Relaxed structures from a DFT study of a neutral Al atom on Si's site in H-covered Si(001)-2×1, strained by −3.0% in its plane

They can include metastable forms, forms that only their symmetry keeps from distorting, and reference structures, such as a clean host or a free molecule. Many lattices were held, and may come from another functional. Learned potentials proposed many of the starting structures, and made any amorphous part.

A slab (1 Al, 48 H and 223 Si atoms, net moment 1 μB), relaxed in r2SCAN+rVV10 with the first 64 atoms held:
272
Lattice="14.9135 0 0 0 14.9135 0 0 0 32.5" pbc="T T F"
H 1.111 1.864 6
H 2.618 1.864 6
H 4.839 1.864 6
H 6.346 1.864 6
H 8.568 1.864 6
H 10.074 1.864 6
H 12.296 1.864 6
H 13.803 1.864 6
H 1.111 5.593 6
H 2.618 5.593 6
H 4.839 5.593 6
H 6.346 5.593 6
H 8.568 5.593 6
H 10.074 5.593 6
H 12.296 5.593 6
H 13.803 5.593 6
H 1.111 9.321 6
H 2.618 9.321 6
H 4.839 9.321 6
H 6.346 9.321 6
H 8.568 9.321 6
H 10.074 9.321 6
H 12.296 9.321 6
H 13.803 9.321 6
H 1.111 13.049 6
H 2.618 13.049 6
H 4.839 13.049 6
H 6.346 13.049 6
H 8.568 13.049 6
H 10.074 13.049 6
H 12.296 13.049 6
H 13.803 13.049 6
Si 0 1.864 6.993
Si 3.728 1.864 6.993
Si 7.457 1.864 6.993
Si 11.185 1.864 6.993
Si 0 5.593 6.993
Si 3.728 5.593 6.993
Si 7.457 5.593 6.993
Si 11.185 5.593 6.993
Si 0 9.321 6.993
Si 3.728 9.321 6.993
Si 7.457 9.321 6.993
Si 11.185 9.321 6.993
Si 0 13.049 6.993
Si 3.728 13.049 6.993
Si 7.457 13.049 6.993
Si 11.185 13.049 6.993
Si 0 0 8.38
Si 3.728 0 8.38
Si 7.457 0 8.38
Si 11.185 0 8.38
Si 0 3.728 8.38
Si 3.728 3.728 8.38
Si 7.457 3.728 8.38
Si 11.185 3.728 8.38
Si 0 7.457 8.38
Si 3.728 7.457 8.38
Si 7.457 7.457 8.38
Si 11.185 7.457 8.38
Si 0 11.185 8.38
Si 3.728 11.185 8.38
Si 7.457 11.185 8.38
Si 11.185 11.185 8.38
Si 1.864 -0.001 9.761
Si 5.592 0 9.769
Si 1.864 3.73 9.763
Si 5.593 3.729 9.77
Si 9.322 3.726 9.764
Si 13.05 3.726 9.769
Si 1.864 7.459 9.762
Si 5.591 7.459 9.769
Si 9.322 7.456 9.763
Si 13.049 7.456 9.769
Si 1.862 11.193 9.76
Si 5.593 11.188 9.769
Si 9.321 11.186 9.763
Si 13.05 11.187 9.768
Si 9.322 14.911 9.763
Si 13.051 14.907 9.767
Si 1.863 1.862 11.142
Si 9.324 1.86 11.147
Si 1.864 5.595 11.146
Si 9.322 5.591 11.148
Si 1.854 9.33 11.137
Si 9.318 9.322 11.148
Si 5.594 1.864 11.16
Si 13.059 1.856 11.152
Si 5.592 5.595 11.159
Si 13.051 5.591 11.158
Si 5.589 9.325 11.158
Si 13.05 9.323 11.155
Si 9.32 13.048 11.152
Si 13.048 13.048 11.163
Si 1.865 13.053 11.15
Si 5.591 13.051 11.163
Si 11.191 1.849 12.528
Si 0.011 1.862 12.543
Si 3.718 1.861 12.533
Si 7.466 1.865 12.541
Si 0.008 5.592 12.544
Si 3.72 5.597 12.541
Si 7.464 5.593 12.541
Si 11.182 5.589 12.541
Si 0.004 9.32 12.542
Si 3.707 9.339 12.525
Si 7.459 9.32 12.54
Si 11.181 9.325 12.533
Si 0.007 13.049 12.543
Si 11.177 13.045 12.547
Si 3.721 13.056 12.547
Si 7.462 13.051 12.544
Si 0.013 -0.001 13.933
Si 3.719 0.007 13.935
Si 7.468 0.002 13.936
Si 0.02 3.727 13.931
Si 3.715 3.723 13.917
Si 7.474 3.729 13.932
Si 11.192 3.708 13.908
Si 0.008 7.456 13.932
Si 3.697 7.481 13.905
Si 7.463 7.457 13.932
Si 11.175 7.463 13.917
Si 0.008 11.184 13.931
Si 3.711 11.19 13.932
Si 7.464 11.184 13.933
Si 11.168 11.18 13.935
Si 11.175 14.911 13.935
Si 1.865 0.003 15.346
Si 5.594 0.013 15.304
Si 9.321 0 15.346
Si 1.873 3.732 15.346
Si 5.586 3.735 15.282
Si 9.35 3.717 15.315
Si 13.055 3.724 15.296
Si 1.862 7.458 15.345
Si 5.562 7.474 15.268
Si 9.329 7.451 15.328
Si 13.044 7.452 15.298
Si 1.859 11.187 15.344
Si 5.587 11.189 15.298
Si 9.314 11.175 15.346
Si 13.046 11.181 15.298
Si 13.052 14.911 15.3
Si 5.549 5.615 16.621
Si 1.87 1.868 16.743
Si 5.599 1.883 16.685
Si 9.322 1.87 16.744
Si 13.053 1.862 16.679
Si 1.867 5.595 16.746
Si 9.364 5.576 16.691
Si 13.061 5.587 16.678
Si 1.859 9.323 16.741
Si 5.584 9.322 16.678
Si 9.31 9.305 16.745
Si 13.044 9.317 16.678
Si 9.318 13.044 16.743
Si 13.048 13.045 16.679
Si 1.863 13.051 16.742
Si 5.59 13.056 16.68
Si 3.765 1.872 18.102
Si 7.43 1.875 18.107
Si 11.22 1.86 18.097
Si 14.885 1.866 18.099
Si 3.766 5.6 18.096
Al 7.424 5.593 18.094
Si 11.225 5.581 18.085
Si 14.886 5.592 18.102
Si 3.755 9.323 18.101
Si 7.413 9.316 18.103
Si 11.21 9.31 18.096
Si 14.876 9.32 18.098
Si 11.215 13.042 18.098
Si 14.88 13.049 18.1
Si 3.759 13.053 18.102
Si 7.422 13.05 18.098
Si 3.775 0.006 19.489
Si 7.411 0.003 19.492
Si 14.868 0.002 19.487
Si 3.788 3.737 19.491
Si 11.23 3.724 19.487
Si 14.871 3.728 19.491
Si 11.216 7.443 19.481
Si 3.774 7.46 19.492
Si 14.861 7.457 19.489
Si 3.769 11.188 19.49
Si 7.4 11.186 19.492
Si 11.226 11.175 19.485
Si 14.863 11.183 19.487
Si 11.232 14.908 19.485
Si 7.416 3.694 19.561
Si 7.378 7.501 19.557
Si 1.864 0.003 20.787
Si 1.873 3.731 20.786
Si 9.335 3.697 20.814
Si 1.86 7.461 20.789
Si 9.314 7.455 20.797
Si 1.858 11.187 20.789
Si 9.315 11.171 20.784
Si 9.324 14.91 20.788
Si 5.591 0.006 20.968
Si 13.048 -0.001 20.961
Si 5.589 3.715 20.993
Si 13.048 3.724 20.962
Si 5.57 7.484 21.003
Si 13.036 7.453 20.959
Si 5.584 11.184 20.97
Si 13.043 11.18 20.96
Si 1.869 1.867 22.145
Si 1.863 5.595 22.144
Si 9.319 5.583 22.148
Si 9.315 13.04 22.139
Si 1.856 13.052 22.144
Si 9.345 1.843 22.175
Si 1.861 9.324 22.15
Si 9.327 9.317 22.16
Si 5.583 1.856 22.413
Si 13.048 1.86 22.384
Si 5.586 5.595 22.396
Si 13.044 5.589 22.379
Si 5.569 9.338 22.421
Si 13.042 9.317 22.38
Si 13.042 13.047 22.375
Si 5.584 13.052 22.388
Si 11.086 13.042 23.65
Si 11.108 1.847 23.688
Si 0.094 1.864 23.652
Si 3.624 1.858 23.677
Si 7.556 1.855 23.667
Si 0.088 5.593 23.652
Si 3.627 5.596 23.665
Si 7.55 5.588 23.662
Si 11.089 5.587 23.659
Si 0.085 9.321 23.656
Si 3.614 9.336 23.685
Si 7.549 9.319 23.664
Si 11.095 9.322 23.671
Si 7.548 13.045 23.655
Si 0.081 13.051 23.652
Si 3.621 13.052 23.661
Si 0.651 -0.001 24.922
Si 0.657 3.729 24.919
Si 3.048 3.731 24.928
Si 8.129 3.724 24.927
Si 10.522 3.724 24.929
Si 0.654 7.456 24.922
Si 3.046 7.458 24.932
Si 8.127 7.454 24.927
Si 10.519 7.451 24.925
Si 0.643 11.19 24.922
Si 3.032 11.199 24.939
Si 8.128 11.184 24.925
Si 10.52 11.187 24.929
Si 3.041 14.908 24.934
Si 8.13 14.903 24.929
Si 10.523 14.894 24.937
H 0.057 0 26.291
H 0.069 3.727 26.29
H 3.625 3.734 26.304
H 7.55 3.723 26.302
H 11.099 3.737 26.305
H 11.101 7.448 26.299
H 0.064 7.455 26.292
H 3.621 7.453 26.309
H 7.547 7.453 26.302
H 0.048 11.193 26.29
H 3.609 11.21 26.315
H 7.544 11.192 26.298
H 11.101 11.206 26.303
H 3.619 14.898 26.309
H 7.545 14.891 26.301
H 11.099 14.859 26.313

A slab (1 Al, 48 H and 223 Si atoms, net moment 1 μB), relaxed in r2SCAN+rVV10 with the first 64 atoms held:
272
Lattice="14.9135 0 0 0 14.9135 0 0 0 32.5" pbc="T T F"
H 1.111 1.864 6
H 2.618 1.864 6
H 4.839 1.864 6
H 6.346 1.864 6
H 8.568 1.864 6
H 10.074 1.864 6
H 12.296 1.864 6
H 13.803 1.864 6
H 1.111 5.593 6
H 2.618 5.593 6
H 4.839 5.593 6
H 6.346 5.593 6
H 8.568 5.593 6
H 10.074 5.593 6
H 12.296 5.593 6
H 13.803 5.593 6
H 1.111 9.321 6
H 2.618 9.321 6
H 4.839 9.321 6
H 6.346 9.321 6
H 8.568 9.321 6
H 10.074 9.321 6
H 12.296 9.321 6
H 13.803 9.321 6
H 1.111 13.049 6
H 2.618 13.049 6
H 4.839 13.049 6
H 6.346 13.049 6
H 8.568 13.049 6
H 10.074 13.049 6
H 12.296 13.049 6
H 13.803 13.049 6
Si 0 1.864 6.993
Si 3.728 1.864 6.993
Si 7.457 1.864 6.993
Si 11.185 1.864 6.993
Si 0 5.593 6.993
Si 3.728 5.593 6.993
Si 7.457 5.593 6.993
Si 11.185 5.593 6.993
Si 0 9.321 6.993
Si 3.728 9.321 6.993
Si 7.457 9.321 6.993
Si 11.185 9.321 6.993
Si 0 13.049 6.993
Si 3.728 13.049 6.993
Si 7.457 13.049 6.993
Si 11.185 13.049 6.993
Si 0 0 8.38
Si 3.728 0 8.38
Si 7.457 0 8.38
Si 11.185 0 8.38
Si 0 3.728 8.38
Si 3.728 3.728 8.38
Si 7.457 3.728 8.38
Si 11.185 3.728 8.38
Si 0 7.457 8.38
Si 3.728 7.457 8.38
Si 7.457 7.457 8.38
Si 11.185 7.457 8.38
Si 0 11.185 8.38
Si 3.728 11.185 8.38
Si 7.457 11.185 8.38
Si 11.185 11.185 8.38
Si 1.865 0.003 9.765
Si 5.592 0.005 9.772
Si 1.865 3.733 9.766
Si 5.588 3.728 9.762
Si 9.329 3.713 9.751
Si 13.049 3.729 9.773
Si 1.865 7.459 9.766
Si 5.59 7.461 9.769
Si 9.323 7.452 9.762
Si 13.048 7.455 9.773
Si 1.864 11.186 9.766
Si 5.584 11.199 9.758
Si 9.326 11.186 9.756
Si 13.048 11.18 9.773
Si 9.321 14.908 9.765
Si 13.049 14.911 9.771
Si 1.866 1.868 11.15
Si 9.335 5.57 11.131
Si 5.577 9.342 11.144
Si 9.32 9.325 11.141
Si 1.862 13.052 11.15
Si 5.594 1.87 11.168
Si 9.324 1.86 11.155
Si 13.051 1.862 11.162
Si 1.871 5.597 11.154
Si 5.592 5.588 11.153
Si 13.05 5.592 11.166
Si 1.861 9.323 11.153
Si 13.04 9.317 11.167
Si 9.319 13.043 11.156
Si 13.046 13.046 11.162
Si 5.589 13.053 11.167
Si 0.009 1.864 12.545
Si 3.721 1.871 12.548
Si 7.467 1.863 12.549
Si 11.182 1.861 12.548
Si 0.011 5.595 12.547
Si 7.478 5.558 12.485
Si 11.178 5.592 12.55
Si 0.001 9.319 12.546
Si 3.717 9.323 12.549
Si 7.447 9.356 12.486
Si 0.004 13.049 12.545
Si 11.177 13.043 12.548
Si 3.717 13.054 12.548
Si 7.46 13.05 12.548
Si 3.73 5.605 12.551
Si 11.167 9.309 12.552
Si 0.011 0 13.934
Si 3.714 0.005 13.936
Si 7.468 -0.001 13.946
Si 0.016 3.729 13.934
Si 3.721 3.738 13.936
Si 7.476 3.737 13.935
Si 11.177 3.726 13.936
Si 0.01 7.457 13.937
Si 3.708 7.466 13.949
Si 0.006 11.184 13.933
Si 3.71 11.189 13.936
Si 7.461 11.176 13.935
Si 11.167 11.177 13.936
Si 11.174 14.909 13.936
Si 11.174 7.449 13.951
Al 7.473 7.455 13.959
Si 1.862 0.003 15.349
Si 5.588 0.005 15.304
Si 1.868 3.733 15.347
Si 5.598 3.746 15.299
Si 9.326 3.732 15.349
Si 13.053 3.726 15.302
Si 1.855 7.462 15.35
Si 13.053 7.453 15.303
Si 1.857 11.188 15.348
Si 5.585 11.182 15.302
Si 9.315 11.167 15.346
Si 13.044 11.181 15.301
Si 9.323 14.908 15.35
Si 13.05 14.911 15.303
Si 9.367 7.439 15.411
Si 5.544 7.477 15.355
Si 1.864 1.869 16.745
Si 5.592 1.876 16.681
Si 9.324 1.863 16.746
Si 13.05 1.862 16.682
Si 1.87 5.596 16.747
Si 5.582 5.6 16.7
Si 13.053 5.589 16.685
Si 1.859 9.326 16.749
Si 5.56 9.334 16.714
Si 13.042 9.318 16.684
Si 5.587 13.05 16.683
Si 9.318 13.037 16.744
Si 13.046 13.045 16.681
Si 1.86 13.051 16.745
Si 9.353 5.578 16.78
Si 9.332 9.317 16.768
Si 3.76 1.871 18.103
Si 7.425 1.867 18.099
Si 11.22 1.86 18.105
Si 14.882 1.866 18.103
Si 3.757 5.586 18.121
Si 7.429 5.592 18.101
Si 11.238 5.569 18.132
Si 14.886 5.59 18.104
Si 3.74 9.344 18.131
Si 7.418 9.322 18.102
Si 11.222 9.329 18.123
Si 14.875 9.324 18.104
Si 7.421 13.047 18.1
Si 11.214 13.042 18.103
Si 14.877 13.049 18.103
Si 3.755 13.052 18.105
Si 3.772 0.005 19.491
Si 7.408 0.001 19.488
Si 14.864 0.001 19.491
Si 3.768 3.725 19.507
Si 7.411 3.73 19.494
Si 11.246 3.711 19.514
Si 14.867 3.727 19.495
Si 3.77 7.46 19.495
Si 7.409 7.457 19.491
Si 11.234 7.453 19.497
Si 14.865 7.457 19.49
Si 3.758 11.202 19.514
Si 7.404 11.184 19.494
Si 11.236 11.189 19.508
Si 14.861 11.187 19.495
Si 11.231 14.908 19.492
Si 1.861 0.002 20.79
Si 9.318 -0.001 20.788
Si 1.858 3.725 20.801
Si 9.321 3.724 20.792
Si 1.859 7.458 20.793
Si 9.319 7.455 20.79
Si 1.849 11.196 20.806
Si 9.315 11.186 20.792
Si 5.591 0.001 20.965
Si 13.049 -0.001 20.969
Si 5.594 3.728 20.97
Si 13.059 3.718 20.984
Si 5.591 7.458 20.967
Si 13.05 7.455 20.972
Si 5.588 11.189 20.971
Si 13.051 11.19 20.98
Si 9.317 1.861 22.149
Si 9.318 5.59 22.147
Si 1.856 9.322 22.15
Si 9.316 9.32 22.147
Si 9.314 13.05 22.148
Si 1.857 1.86 22.155
Si 1.858 5.594 22.15
Si 1.853 13.059 22.158
Si 5.591 1.863 22.387
Si 13.052 1.856 22.399
Si 5.59 5.594 22.385
Si 13.049 5.591 22.39
Si 5.588 9.321 22.386
Si 13.048 9.32 22.39
Si 5.589 13.053 22.388
Si 13.049 13.054 22.396
Si 0.094 1.858 23.674
Si 3.632 1.864 23.66
Si 7.548 1.862 23.663
Si 11.087 1.861 23.661
Si 0.092 5.593 23.666
Si 3.632 5.595 23.658
Si 7.548 5.592 23.659
Si 11.088 5.591 23.659
Si 0.09 9.32 23.666
Si 3.629 9.322 23.658
Si 7.546 9.32 23.66
Si 11.086 9.32 23.657
Si 11.085 13.05 23.659
Si 0.089 13.058 23.676
Si 3.63 13.053 23.66
Si 7.546 13.051 23.663
Si 0.674 0.002 24.944
Si 3.065 0.002 24.93
Si 8.122 -0.001 24.929
Si 10.513 -0.001 24.927
Si 0.669 3.729 24.928
Si 3.061 3.73 24.922
Si 8.122 3.728 24.924
Si 10.513 3.727 24.923
Si 0.668 7.457 24.93
Si 3.06 7.458 24.924
Si 8.122 7.456 24.924
Si 10.514 7.456 24.922
Si 0.666 11.186 24.928
Si 3.058 11.187 24.923
Si 8.121 11.185 24.923
Si 10.513 11.184 24.922
H 0.097 0.005 26.32
H 3.656 0.003 26.3
H 7.54 -0.001 26.302
H 0.093 3.731 26.304
H 3.645 3.73 26.295
H 7.541 3.729 26.298
H 11.095 3.728 26.297
H 0.089 7.457 26.305
H 3.645 7.459 26.296
H 7.541 7.455 26.298
H 11.096 7.457 26.295
H 0.09 11.183 26.304
H 3.642 11.186 26.296
H 7.54 11.184 26.298
H 11.095 11.185 26.295
H 11.097 14.911 26.299

A slab (1 Al, 47 H and 223 Si atoms), relaxed in r2SCAN+rVV10 with the first 64 atoms held:
271
Lattice="14.9135 0 0 0 14.9135 0 0 0 32.5" pbc="T T F"
H 1.111 1.864 6
H 2.618 1.864 6
H 4.839 1.864 6
H 6.346 1.864 6
H 8.568 1.864 6
H 10.074 1.864 6
H 12.296 1.864 6
H 13.803 1.864 6
H 1.111 5.593 6
H 2.618 5.593 6
H 4.839 5.593 6
H 6.346 5.593 6
H 8.568 5.593 6
H 10.074 5.593 6
H 12.296 5.593 6
H 13.803 5.593 6
H 1.111 9.321 6
H 2.618 9.321 6
H 4.839 9.321 6
H 6.346 9.321 6
H 8.568 9.321 6
H 10.074 9.321 6
H 12.296 9.321 6
H 13.803 9.321 6
H 1.111 13.049 6
H 2.618 13.049 6
H 4.839 13.049 6
H 6.346 13.049 6
H 8.568 13.049 6
H 10.074 13.049 6
H 12.296 13.049 6
H 13.803 13.049 6
Si 0 1.864 6.993
Si 3.728 1.864 6.993
Si 7.457 1.864 6.993
Si 11.185 1.864 6.993
Si 0 5.593 6.993
Si 3.728 5.593 6.993
Si 7.457 5.593 6.993
Si 11.185 5.593 6.993
Si 0 9.321 6.993
Si 3.728 9.321 6.993
Si 7.457 9.321 6.993
Si 11.185 9.321 6.993
Si 0 13.049 6.993
Si 3.728 13.049 6.993
Si 7.457 13.049 6.993
Si 11.185 13.049 6.993
Si 0 0 8.38
Si 3.728 0 8.38
Si 7.457 0 8.38
Si 11.185 0 8.38
Si 0 3.728 8.38
Si 3.728 3.728 8.38
Si 7.457 3.728 8.38
Si 11.185 3.728 8.38
Si 0 7.457 8.38
Si 3.728 7.457 8.38
Si 7.457 7.457 8.38
Si 11.185 7.457 8.38
Si 0 11.185 8.38
Si 3.728 11.185 8.38
Si 7.457 11.185 8.38
Si 11.185 11.185 8.38
Si 1.865 0 9.763
Si 5.592 0 9.769
Si 9.322 0 9.763
Si 13.048 0 9.769
Si 1.864 3.729 9.763
Si 5.592 3.729 9.769
Si 9.321 3.729 9.762
Si 13.049 3.729 9.768
Si 1.865 7.457 9.763
Si 5.592 7.457 9.768
Si 9.322 7.457 9.762
Si 13.048 7.457 9.768
Si 1.865 11.186 9.763
Si 5.592 11.185 9.769
Si 9.321 11.185 9.762
Si 13.049 11.184 9.768
Si 1.864 1.865 11.148
Si 9.321 1.865 11.146
Si 1.864 5.593 11.147
Si 9.321 5.593 11.146
Si 1.865 9.321 11.147
Si 9.321 9.321 11.146
Si 1.865 13.05 11.148
Si 9.322 13.049 11.146
Si 5.592 1.865 11.158
Si 13.047 1.865 11.157
Si 5.592 5.593 11.158
Si 13.048 5.593 11.158
Si 5.592 9.32 11.158
Si 13.048 9.32 11.158
Si 5.593 13.049 11.157
Si 13.048 13.048 11.157
Si 0.004 1.865 12.538
Si 3.722 1.865 12.54
Si 7.463 1.864 12.538
Si 11.177 1.865 12.54
Si 0.005 5.593 12.538
Si 3.722 5.594 12.54
Si 7.463 5.594 12.538
Si 11.177 5.594 12.54
Si 0.006 9.32 12.538
Si 3.722 9.321 12.54
Si 7.463 9.32 12.538
Si 11.178 9.32 12.54
Si 0.005 13.048 12.538
Si 7.464 13.049 12.538
Si 11.178 13.049 12.54
Si 3.724 13.05 12.54
Si 0.006 0 13.923
Si 3.721 0.001 13.928
Si 7.468 0 13.925
Si 11.172 0.001 13.926
Si 0.008 3.73 13.927
Si 3.716 3.73 13.927
Si 7.468 3.729 13.926
Si 11.171 3.73 13.927
Si 0.009 7.456 13.927
Si 3.718 7.457 13.928
Si 7.467 7.457 13.927
Si 11.173 7.457 13.928
Si 0.009 11.183 13.927
Si 3.717 11.185 13.926
Si 7.468 11.184 13.926
Si 11.172 11.185 13.926
Si 1.862 0 15.325
Si 5.597 0.001 15.296
Si 9.319 0 15.335
Si 13.045 0.001 15.292
Si 1.862 3.73 15.335
Si 5.593 3.73 15.292
Si 9.319 3.731 15.338
Si 13.046 3.732 15.293
Si 1.863 7.456 15.333
Si 5.593 7.457 15.295
Si 9.319 7.457 15.337
Si 13.047 7.457 15.294
Si 1.864 11.184 15.334
Si 5.593 11.185 15.293
Si 9.32 11.184 15.337
Si 13.046 11.183 15.293
Si 1.863 1.861 16.723
Si 5.597 1.868 16.673
Si 9.32 1.865 16.731
Si 13.046 1.867 16.67
Si 1.864 5.594 16.731
Si 5.594 5.593 16.674
Si 9.319 5.594 16.736
Si 13.043 5.595 16.676
Si 1.864 9.319 16.73
Si 5.596 9.321 16.674
Si 9.32 9.32 16.736
Si 13.044 9.32 16.676
Si 5.597 13.048 16.673
Si 9.32 13.05 16.731
Si 13.046 13.048 16.67
Si 1.864 13.053 16.722
Si 3.756 1.86 18.079
Si 7.43 1.871 18.095
Si 11.213 1.869 18.089
Si 14.883 1.862 18.081
Si 3.759 5.595 18.088
Si 7.426 5.594 18.096
Si 11.21 5.599 18.099
Si 14.881 5.593 18.087
Si 3.76 9.319 18.088
Si 7.427 9.321 18.096
Si 11.211 9.316 18.099
Si 14.882 9.321 18.086
Si 7.431 13.045 18.095
Si 11.214 13.047 18.089
Si 3.756 13.055 18.079
Si 14.884 13.053 18.08
Si 3.777 0.001 19.474
Si 7.413 0.001 19.476
Si 11.237 0.001 19.47
Si 14.871 0.001 19.471
Si 3.768 3.722 19.463
Si 7.421 3.733 19.489
Si 11.226 3.732 19.481
Si 14.872 3.724 19.466
Si 3.778 7.457 19.481
Si 7.414 7.458 19.488
Si 11.217 7.457 19.501
Si 14.865 7.457 19.474
Si 3.769 11.193 19.462
Si 7.422 11.182 19.488
Si 11.227 11.183 19.481
Si 14.873 11.191 19.466
Si 1.867 0.001 20.772
Si 9.328 0.002 20.767
Si 1.864 3.726 20.769
Si 9.327 3.746 20.801
Si 1.862 7.457 20.772
Si 9.306 7.458 20.816
Si 1.865 11.188 20.769
Si 9.328 11.17 20.801
Si 13.054 0.001 20.945
Si 5.582 3.717 20.934
Si 13.057 3.721 20.937
Si 5.583 11.198 20.934
Si 13.058 11.194 20.937
Si 5.595 0.001 20.95
Si 5.597 7.457 20.96
Si 13.051 7.458 20.954
Si 1.868 1.864 22.129
Si 9.328 1.862 22.129
Si 1.861 5.59 22.125
Si 1.861 9.324 22.125
Si 1.868 13.05 22.128
Si 9.328 13.055 22.129
Si 9.308 5.601 22.193
Si 9.309 9.315 22.192
Si 5.577 9.344 22.35
Si 5.595 1.865 22.369
Si 13.056 1.864 22.363
Si 5.577 5.571 22.351
Si 13.06 5.578 22.354
Si 13.06 9.337 22.354
Si 5.596 13.051 22.368
Si 13.056 13.051 22.363
Si 7.559 1.843 23.639
Si 0.098 1.864 23.64
Si 3.637 1.865 23.643
Si 11.1 1.863 23.638
Si 0.095 5.591 23.638
Si 3.63 5.589 23.635
Si 0.095 9.327 23.638
Si 3.63 9.327 23.634
Si 0.098 13.052 23.639
Si 3.638 13.051 23.642
Si 7.559 13.073 23.639
Si 11.1 13.054 23.638
Si 7.484 5.504 23.675
Si 11.13 5.597 23.662
Si 11.13 9.319 23.661
Si 7.484 9.412 23.673
Al 8.334 7.458 24.7
Si 0.671 0.001 24.905
Si 3.062 0.001 24.907
Si 8.136 0.001 24.91
Si 10.528 0.001 24.909
Si 0.668 3.728 24.905
Si 3.059 3.729 24.905
Si 8.144 3.675 24.919
Si 10.534 3.724 24.909
Si 0.669 7.459 24.896
Si 3.063 7.458 24.894
Si 0.668 11.188 24.906
Si 3.059 11.187 24.904
Si 8.143 11.24 24.918
Si 10.534 11.192 24.909
Si 10.762 7.458 25
H 0.089 0.001 26.278
H 3.642 0.001 26.281
H 7.552 0.001 26.282
H 11.112 0.001 26.281
H 0.085 3.727 26.279
H 3.642 3.733 26.278
H 7.573 3.659 26.297
H 11.109 3.702 26.285
H 0.096 7.459 26.273
H 3.642 7.459 26.269
H 11.462 7.459 26.314
H 0.086 11.188 26.279
H 3.643 11.182 26.277
H 11.109 11.214 26.285
H 7.572 11.255 26.296
